Q: What does optPBE-vdW give for ordered TiMoS₂.₅Se₁.₅ [P3m1]?
A: The density of states within about 0.4 eV of the Fermi level is 0.290 states/eV per atom.